DFT results

1. Ca2MgAs2 (Cmc2_1, No. 36), mobile electrons: HSE06 + SOC 900 K Seebeck coefficient when doped to 1e+18 carriers per cubic centimeter -554 μV/K, 900 K Seebeck coefficient when doped to 1e+19 carriers per cubic centimeter -358 μV/K, 900 K Seebeck coefficient when doped to 1e+20 carriers per cubic centimeter -179 μV/K, 900 K Seebeck coefficient when doped to 1e+21 carriers per cubic centimeter -80 μV/K
2. Al(SO4)(OH) (C2/c, No. 15): DFT (r2SCAN) optical dielectric constant 2.59, ε_ion 4.14, index of refraction (n) 1.61, linear birefringence 0.031, R (below Eg) 0.054, electronic contribution to the polarizability 6.34 Å³ per formula unit
3. Sr3BN3 (P4/mmm, No. 123): DFT (r2SCAN) cv at 298 K 0.441 J/g·K
4. AlSiO3(OH) (P21/c): DFT (r2SCAN) phonon contribution to the Helmholtz free energy (T = 50 K) 131 meV/atom, phonon contribution to the Helmholtz free energy (T = 100 K) 130 meV/atom, phonon contribution to the Helmholtz free energy (T = 200 K) 128 meV/atom, phonon contribution to the Helmholtz free energy (T = 298 K) 121 meV/atom, phonon contribution to the Helmholtz free energy (T = 600 K) 74 meV/atom, phonon contribution to the Helmholtz free energy (T = 1000 K) -35 meV/atom
5. In2BiTe (R-3m, No. 166): DFT (r2SCAN) transition temperature Tc calculated with μ* set to 0.10 2.5 K, transition temperature Tc calculated with μ* set to 0.16 1.2 K
6. AgCuGa2O4 (P-6m2, No. 187): r2SCAN + SOC (remark: The undoped crystal's own electrons and holes change the coefficient by 10 μV/K or more up to 10¹⁹ per cm³ at 600 K and up to 10²⁰ at 900 K, and the second set's often at heavier doping and lower temperature too. Those values, of which some even have their sign reversed, hang on the gap, and on giving electrons and holes the same relaxation time. r2SCAN usually makes a gap too narrow. HSE06 gives these bands a gap of 1.64 eV) a-axis electrical conductivity per relaxation time σ/τ of the undoped material at 600 K 0.039 ×10¹⁸ per Ω m s, a-axis electrical conductivity per relaxation time σ/τ of the undoped material at 900 K 0.42 ×10¹⁸ per Ω m s, intrinsic electrical conductivity in the c direction divided by the relaxation time at 600 K 0.046 ×10¹⁸ per Ω m s, intrinsic electrical conductivity in the c direction divided by the relaxation time at 900 K 0.48 ×10¹⁸ per Ω m s
7. scheelite-type barium molybdate (I4_1/a, No. 88): DFT (r2SCAN) square root of the 1D mean-square displacement of O at 0 K 6.6 pm, square root of the 1D mean-square displacement of O at 300 K 12.2 pm, square root of the 1D mean-square displacement of Mo at 0 K 3.8 pm, square root of the 1D mean-square displacement of Mo at 300 K 9.0 pm, square root of the 1D mean-square displacement of Ba at 0 K 3.8 pm, square root of the 1D mean-square displacement of Ba at 300 K 9.6 pm
8. austinite calcium zinc arsenate hydroxide, p-type carriers: r2SCAN + SOC 600 K Seebeck coefficient when doped to 1e+18 carriers per cubic centimeter 757 μV/K, 600 K Seebeck coefficient when doped to 1e+19 carriers per cubic centimeter 558 μV/K, 600 K Seebeck coefficient when doped to 1e+20 carriers per cubic centimeter 360 μV/K, 600 K Seebeck coefficient when doped to 1e+21 carriers per cubic centimeter 159 μV/K
9. BiGaO2S (P4mm), electrons: HSE06 + SOC 900 K Seebeck coefficient when doped to 1e+18 carriers per cubic centimeter -509 μV/K, 900 K Seebeck coefficient when doped to 1e+19 carriers per cubic centimeter -314 μV/K, 900 K Seebeck coefficient when doped to 1e+20 carriers per cubic centimeter -147 μV/K
10. germanium monoxide (Pca2_1, No. 29): r2SCAN and r2SCAN+rVV10 (remark: signs depend on the cell's orientation) 23 component of the linear electro-optic tensor r -2.42 pm/V, 33 component of the linear electro-optic tensor r -1.13 pm/V, 42 component of the linear electro-optic tensor r -0.77 pm/V, 13 component of the linear electro-optic tensor r -0.26 pm/V, 51 component of the linear electro-optic tensor r -0.18 pm/V
11. Ca3Ga2Ge3O12 (Ia-3d): DFT (r2SCAN) root-mean-square displacement of Ca along one axis at 298 K 0.074 Å, root-mean-square displacement of Ga along one axis at 298 K 0.062 Å, root-mean-square displacement of Ge along one axis at 298 K 0.057 Å, root-mean-square displacement of O along one axis at 298 K 0.073 Å
12. Ba2Ge5Si3O18 (P-6, No. 174), mobile electrons: HSE06 + SOC 600 K Seebeck coefficient when doped to 1e+18 carriers per cubic centimeter -489 μV/K, 600 K Seebeck coefficient when doped to 1e+19 carriers per cubic centimeter -294 μV/K, 600 K Seebeck coefficient when doped to 1e+20 carriers per cubic centimeter -121 μV/K
13. MnSc2VO6 (P1, No. 1), at 600 K: r2SCAN+U lattice thermal conductivity 3.9 W/(m·K), κL (isotopically pure) 3.9 W/(m·K), κL at 100 nm grain size 3.1 W/(m·K), lattice heat diffusivity 1.1 mm²/s, CV 3.46 MJ/(m³ K), specific-heat-weighted anharmonic phonon linewidth in percent of frequency 4.9
14. GaAl2As3 (Cc, No. 9): DFT (r2SCAN) hole Fröhlich coupling constant 0.26, Fröhlich α for electrons 0.22
15. CdPdF6 (R-3), holes: HSE06 + SOC 600 K Seebeck coefficient when doped to 1e+18 carriers per cubic centimeter 833 μV/K, 600 K Seebeck coefficient when doped to 1e+19 carriers per cubic centimeter 635 μV/K, 600 K Seebeck coefficient when doped to 1e+20 carriers per cubic centimeter 436 μV/K, 600 K Seebeck coefficient when doped to 1e+21 carriers per cubic centimeter 237 μV/K
16. CaLaBiTe (R3m, No. 160), mobile electrons: r2SCAN + SOC (remark: The undoped crystal's own electrons and holes change the coefficient by 10 μV/K or more up to 10¹⁸ per cm³ at 300 K, up to 10¹⁹ at 600 K and up to 10²⁰ at 900 K, and the second set's often at heavier doping and lower temperature too. Those values hang on the gap, and on giving electrons and holes the same relaxation time. r2SCAN usually makes a gap too narrow. HSE06 gives these bands a gap of 0.14 eV) 600 K Seebeck coefficient when doped to 1e+18 carriers per cubic centimeter -117 μV/K, 600 K Seebeck coefficient when doped to 1e+19 carriers per cubic centimeter -189 μV/K, 600 K Seebeck coefficient when doped to 1e+20 carriers per cubic centimeter -176 μV/K, 600 K Seebeck coefficient when doped to 1e+21 carriers per cubic centimeter -56 μV/K